Calculated properties

a-In–Ga–Zn–O with cation ratio In:Ga:Zn = 5:1:6, O atom (bonded to 1 In and 3 Zn at 1.95 to 2.09 Å), melt-quench model no. 7, without defects; DFT (r2SCAN) (remark: such values missed their lab check; a learned potential made the glass); nuclear quadrupole coupling constant C_Q of ¹⁷O 1.78 MHz; EFG asymmetry parameter η 0.88
hydrogen interstitial near the interface between orthorhombic Hf0.5Zr0.5O2(100) and amorphous Al2O3, depth of 3.5 Å in amorphous Al2O3 from interface 1, 1 O neighbor(s) in charge state +1, 2 Al neighbor(s) in charge state -1; hybrid DFT (HSE06) (remark: one site in one model; its depth differs with its charge; this method missed its lab check); Hubbard U of the defect level, U_eff, with q = 0 as the middle charge state -3.28 eV
amorphous indium-zinc oxide (5:1 In:Zn), O atom (bonded to 3 In and 1 Zn; 3.11 Å from the defect) at an O vacancy holding one H (charge +1; as H on metal; the missing O was bonded to 3 In; nearest metals In at 1.9 Å, In at 2.0 Å, In at 2.1 Å, Zn at 3.5 Å and In at 3.5 Å); DFT (r2SCAN) (remark: not checked against measurements; a learned potential made the glass; without the cell's charged background, about 0.2 eV higher per unit of positive charge; with the core hole its sign may differ); initial-state contribution to the O 1s binding energy shift from the average over O atoms in the defect-free film 0.37 eV; initial-state oxygen 1s core-electron binding energy minus that of the same atom without the defect -0.08 eV
F_O in amorphous In-Ga-Zn-O (In:Ga:Zn = 1:3:6), O site with initial bond lengths O–Zn = 1.92 and 1.97 Å, O–Ga = 2.03 Å, O–In = 2.23 Å; HISS (remark: a learned potential made the glass; not checked against measurements; one site in one model; a lower form of another sort isn't counted); Fermi level, counted upwards from the conduction band minimum, at which the ion takes two electrons and parts into a neutral O vacancy and a distant ion (charge +1) 0.14 eV
β-Si3N4(0001) with 6.0 NH2 and 6.0 NH per nm², reaction N-H* + N-InMe2* → (N)2InMe* + CH4 (later ligand exchange; following N-H* + InMe3 → N-InMe2* + CH4; the grafted In is bonded to one N and two NH2 of the surface), 1.50 nm² cell; r2SCAN+rVV10; highest occupied orbital energy E_HOMO of the reacted slab (vacuum level at zero, any gaseous product desorbed) -4.31 eV; E_LUMO − E_vac of the slab after reaction, with any gaseous byproduct removed -0.79 eV; μ_after − μ_before for the surface in this step (per cell, outward component, without any gaseous product) 0.27 e Å
the reaction CCHCHCHCC* → CCHCHCHC* + C* on Rh(100); r2SCAN+rVV10//rev-vdW-DF2 (remark: not checked against measurements); reaction energy with each species adsorbed separately -0.82 eV
ordered Hf0.5Zr0.5O2 (Pc, monoclinic), pair made of a Sr-for-Hf substitution and a La-for-Zr substitution (Sr_Hf–La_Zr), polar orthorhombic phase, Hf and Zr in alternate (001) planes, charge 0, spin 1/2, about C1 symmetry, nucleus: Zr with 7 O at 2.11 to 2.19 Å, 2.14 Å from the atom with the most spin; DD-PBE0 on HSE06 geometries (remark: the defect's images may have set the spin's place; the isotropic part is numerically unsure by about 3 MHz; the isotropic part lacks core polarization); a_iso(⁹¹Zr) 8.40 MHz
transition state for diffusion of H into the Al-terminated γ-TiAl(110) surface, indices of the four-atom cell, 1.5 H atoms/nm², between its most stable site up to 2.15 Å deep and that 2.15 to 5 Å deep; rev-vdW-DF2; vertical offset of H above the highest atoms of the clean substrate -4.70 Å; closest hydrogen–aluminum contact distance 1.71 Å; closest hydrogen–titanium contact distance 1.73 Å; QTAIM charge of H -0.88 e
α-cristobalite SiO2(101) surface with 4.9 single silanol groups per nm², band of the symmetric Si-C stretch of CH3 bonded to Si (one mode per cell) at the reacting site after the step Hf-O-H* + SiMe3(NMe2) → Hf-O-SiMe3* + HNMe2 (earlier: HfCl4 binds at O-H and loses Cl as HCl, then H2O replaces the grafted group's Cl with OH, releasing HCl (three times)), 1.6 nm² supercell; DFT-PBEsol (remark: another conformer than in r2SCAN+rVV10; the product may have lower forms); mean length of the bonds involved in the stretch 1.868 Å
bare monoclinic HfO2(-111), C atom (in C12H10Co2O6; bonded to O and Co; one of 4 alike) of reacted dicobalt hexacarbonyl tert-butylacetylene (rearranged), coverage 0.76 per nm²; r2SCAN ΔSCF on r2SCAN+rVV10 geometries (remark: its lab check passed, but had no case like this; other products may be lower; less sure, as electrons probably drifted into a level that the hole pulls down); C 1s binding energy (referenced to the vacuum level of the adsorbate-free surface, calibrated to one measured line) 293.31 eV
tetragonal (P42/nmc) Hf0.5Zr0.5O2 co-doped with 9.38 at.% Y and 9.38 at.% V (cation basis), relaxed lattice parameters and positions (zero stress), one Hf13Zr13Y3V3O64 SQS, no configurational averaging; r2SCAN+rVV10 (remark: not checked against measurements); average high-frequency dielectric constant ε_∞ 5.02
rutile titania, W-for-Ti substitution (W_Ti), M_tot = 0 μ_B at q = +2, M_tot = 1 μ_B at q = +1; DD-r2SCAN (remark: depends on the cell's size; the host also self-traps holes; such values missed their lab check); luminescence band width at 0 K for capture of a hole by the defect with charge +1 0.50 eV
SiClI adsorbed on the (010) surface of ScSi with mixed Sc/Si termination (lattice parameters c < a < b); r2SCAN+rVV10//rev-vdW-DF2 (remark: the same calculation in rev-vdW-DF2 missed its lab check); formation energy ΔE_f with respect to gaseous HCl, SiH4, HI and H2 -3.27 eV
MoSi2 (I4/mmm), free-standing 2.94 nm thick (110) film, 13 atomic layers, with 5.6 H atoms/nm² adsorbed in an ordered layer on the top face, 300 K, current along [1-1-1], by projection on atomic spheres; DFT (r2SCAN); G_layer/G_total (ballistic, layer 12 from the top, Mo/Si) 6.2 %; G_layer/G_total (ballistic, layer 13 from the top, Mo/Si) 27.1 %
In2O3 (Ia-3) at a substitutional P doping level of 1.9×10²¹/cm³ (6.25% of In positions), dopants: neutral and periodic, site neighbors: 6 O, lattice: undoped r2SCAN, site symmetry: 2, SOC: off; DFT (r2SCAN) (remark: the same calculation in HSE06 missed its lab check; the host is distorted throughout the cell); rigid-band blue shift of the absorption edge of the undoped host at the same electron density 2.334 eV; electron effective mass from the plasma frequency (undoped host, rigid bands, same n) 0.732 m0; unscreened ħω_p (undoped host, rigid bands, same electron concentration) 2.68 eV
combined attack of H3PO4 and H3O⁺ on a Si(CH3)3-NHSiH3 cluster representing SiCN with Si–N bond rupture in aqueous medium, direct reaction with 1 M pre-associated etchant without forming an adduct, 3 extra explicit solvent waters; r2SCAN-D4/SMD//B3LYP-D4 (remark: this method missed its lab check; ωB97M-V's Si-N barriers are far below those from measured etch rates); Gibbs free energy barrier at 25 °C (largest rise from the reactants or any preceding minimum) 29.6 kJ mol⁻¹; log10 of the pseudo-first-order Eyring rate constant per bond in s⁻¹ at 25 °C and 1 mol/L preassociated etchant 7.6
transition state in the aqueous cleavage of the Si-O bond of Si(CH2CH2CF3)(CH3)2-OSiH3 (a cluster model of a silylated oxide or low-k film) by H3PO4, 3 further explicit waters, etchant at 1 mol/L, direct path with no adduct; at this point: Si-O forms, Si-O breaks and 3 H transfers; B3LYP-D4/C-PCM; internuclear distance of the scissile Si–O bond to the leaving group 1.900 Å; magnitude of the imaginary vibrational frequency 516 1/cm; d(Si–O) of the forming bond 2.110 Å; ∠(incoming group···central atom–leaving group) 179 degrees
a-In–Ga–Zn–O with cation ratio In:Ga:Zn = 4:1:1, O atom (bonded to 2 In, 1 Ga and 1 Zn; 3.44 Å from the defect) at interstitial H (charge -1; as H on metal; nearest metals In at 1.8 Å, Zn at 2.0 Å, In at 2.6 Å, Ga at 3.0 Å and Ga at 3.2 Å); DFT (r2SCAN) (remark: such values missed their lab check; a learned potential made the glass; usually not the lowest form at this charge); nuclear quadrupole coupling constant C_Q of ¹⁷O 3.66 MHz; EFG asymmetry parameter η 0.38
amorphous In-Ga oxide (In:Ga = 3:1), O atom (of a hydroxyl; neighbours Ga at 2.05 Å (which has 5 O), In at 2.20 Å (6 O), In at 2.47 Å (5 O); H at 1.000 Å; 1.0 Å from the defect) at interstitial H (charge +1; as a hydroxyl; nearest metals Ga at 2.4 Å, In at 2.6 Å, In at 2.7 Å, In at 2.9 Å and In at 3.1 Å); r2SCAN with half a core hole (remark: such values missed their lab check; a learned potential made the glass); O K-edge XANES onset shift (same atom, with defect minus without) 1.65 eV; O K-edge XAS spectral centroid relative to that of the same atom in the absence of the defect 1.23 eV
diamond (carbon), pair made of substitutional O and substitutional Mg (O_C–Mg_C), charge -1, spin 1/2, about Cs symmetry, nucleus: C with 3 C at 1.48 to 1.50 Å and 1 Mg at 2.55 Å, with the most spin; hybrid DFT (HSE06); ¹³C hyperfine A-tensor eigenvalue closest to zero 74.0 MHz; principal ¹³C hyperfine coupling constant of intermediate magnitude 74.6 MHz; largest-magnitude principal value of the ¹³C hyperfine tensor 308 MHz; core contribution to A_iso(¹³C) -93.2 MHz
W(CH2)(CH3)5 on W(110); rev-vdW-DF2 (remark: some starts fell apart, so it may be short-lived); net QTAIM charge on the adsorbate -1.72 e; adsorption-induced work function change at a coverage of one adsorbate per 1.14 nm² -0.60 eV; highest harmonic vibrational frequency of the adsorbate 3007 1/cm
monoclinic ZrO2 (P21/c), Cr on Zr's site, charge +1, spin 1/2, about C1 symmetry, nucleus: Cr with 6 O at 1.62 to 2.28 Å, part of the defect and with the most spin; DD-PBE0 on HSE06 geometries (remark: transition-metal guests' couplings missed their lab check; the orbital term is left out, and may be large); Fermi contact hyperfine coupling of ⁵³Cr 27.0 MHz; axial part (A∥ − A_iso)/2 of the ⁵³Cr hyperfine tensor 27.3 MHz
SiF3CH3 adsorbed on Pt(111); rev-vdW-DF2; maximum C-H bond length within the adsorbate 1.11 Å; intra-adsorbate C–Si bond length 1.83 Å; maximum Si-F bond length within the adsorbate 1.60 Å
niobium trialuminide (I4/mmm, tetragonal), B interstitial migration, fastest diffusion direction, nearly isotropic, p(B2H6) = p(H2) = 1 bar, assuming a dilute solution and no compound formation; RPBE + harmonic transition-state theory on rescaled r2SCAN geometries and vibrations (remark: not checked against measurements); log₁₀[Φ/(atoms m⁻¹ s⁻¹)] at 100 °C -21.1; log₁₀[Φ/(atoms m⁻¹ s⁻¹)] at 400 °C 0.8; log₁₀[Φ/(atoms m⁻¹ s⁻¹)] at 800 °C 11.2
the reaction CH3CH(CH3)OH* → CH3CH(CH2)OH* + H* on Ru(0001) precovered with 1.9 (MeCp) per nm², 1.59 nm² cell; harmonic transition-state theory on RPBE//rev-vdW-DF2 (remark: may be too fast, as any rise to the separated fragments isn't counted; the reactant is unbound in this method, so this means little); log₁₀ of the forward rate constant k_f (s⁻¹) at 200 °C 1.1; log₁₀ of the forward rate constant k_f (s⁻¹) at 300 °C 3.0; log₁₀ of the forward rate constant k_f (s⁻¹) at 400 °C 4.4
amorphous indium-gallium oxide (1:2 In:Ga), O atom (bonded to 3 In and 1 Ga; 2.96 Å from the defect) at interstitial H (charge -1; as a hydroxyl; nearest metals Ga at 2.5 Å, Ga at 2.5 Å, Ga at 2.5 Å, Ga at 2.6 Å and In at 2.8 Å); LAK on r2SCAN geometries (remark: such values missed their lab check; a learned potential made the glass; metals trap two of the electrons, and in HSE06 such forms are almost never as stable as charge +1; includes a lasting rearrangement of the glass); nuclear quadrupole coupling constant C_Q of ¹⁷O -3.92 MHz
CH3OH* dissociation into CH3* and OH* on Ir(111) with 7.8 preadsorbed CO per nm², 1.03 nm² surface supercell; harmonic transition-state theory on RPBE//rev-vdW-DF2 (remark: the layer rearranges into a higher form than its reference, and a lower one may exist; a lower path, on which other bonds change too, may exist); log10 of the reverse rate constant in s⁻¹ at 300 °C, per site at unit coverages -3.5; log₁₀ of the reaction probability per gas-surface collision at 300 °C, without blocking by the layer -31.0
the reaction Ni(CH2CHCH2)2* → Ni(CH2CHCH2)* + CH2CHCH2* on Ni/Si-terminated NiSi(111) precovered with 2.6 N(CH3)2 per nm², 1.16 nm² cell; harmonic transition-state theory on rev-vdW-DF2 (remark: this method missed its lab check on clean surfaces' barriers; the layer rearranges into a higher form than its reference, and a lower one may exist; no saddle was found on the path; may be too fast, as any rise to the separated fragments isn't counted); log₁₀ of the forward rate constant k_f (s⁻¹) at 200 °C 8.8; log₁₀ of the forward rate constant k_f (s⁻¹) at 300 °C 9.5; log₁₀ of the forward rate constant k_f (s⁻¹) at 400 °C 10.0
amorphous Ga-Zn oxide (Ga:Zn = 5:1), Ga atom (bonded to 4 O; 2.86 Å from the defect) at an O vacancy with one H 3.9 Å away (charge +1; as H on metal; the missing O was bonded to 3 Ga; the metals nearest to the vacant site are Ga at 1.8 Å, Ga at 2.1 Å, Ga at 2.4 Å, Ga at 2.9 Å and Ga at 3.2 Å); DFT (r2SCAN) (remark: such values missed their lab check; a learned potential made the glass); ⁷¹Ga quadrupole coupling C_Q (eQV_zz/h) -19.2 MHz; EFG asymmetry parameter η 0.24
Ge(111), with one H on each top Ge atom, gain peak (mostly the rock of CH3 bonded to N; the higher in wavenumber of 2 such) in the infrared difference spectrum (after less before, reacting groups only, field normal to the surface, 20 cm-1 line width) of the step Ge-H* + Hf(NMe2)4 → Ge-Hf(NMe2)3* + HNMe2, 1.2 nm² cell; r2SCAN+rVV10 (remark: the product may have lower forms); harmonic frequency 1285 1/cm
AgSbP2Se6 monolayer, CuInP2S6 structure type, polar-start relaxation, P pointing down; HSE06 on r2SCAN+rVV10 geometries (remark: not checked against measurements; it has no polar well); calculated electronic band gap 2.05 eV
amorphous indium-zinc oxide (1:3 In:Zn), O atom (bonded to 2 In and 2 Zn; 2.53 Å from the defect) at an O vacancy with one H 3.4 Å away (charge -1; as H on metal; the missing O was bonded to 3 In and 1 Zn; the metals nearest to the vacant site are In at 1.7 Å, Zn at 2.0 Å, Zn at 2.2 Å, Zn at 2.7 Å and Zn at 3.0 Å); DFT (r2SCAN) (remark: such values missed their lab check; a learned potential made the glass; it may ionize in a larger cell; metals trap two of the electrons, and in HSE06 such forms are almost never as stable as charge +1); nuclear quadrupole coupling constant C_Q of ¹⁷O -2.81 MHz; EFG asymmetry parameter η 0.28